Simulation summary

compound & symmetry & method & theoretical VBM–CBM gap [eV] \\
\hline
orthorhombic NiBrCl & Pmn2_1 & hybrid DFT (HSE06) & 3.60 \\